| Compound | Symmetry | Theory | Near-Fermi-level density of states (DOS, window half-width ≈ 0.4 eV) [states/eV per atom] |
|---|---|---|---|
| Ru2Co3Si10 | I4/mmm, #139 | DFT-PBEsol | 0.420 |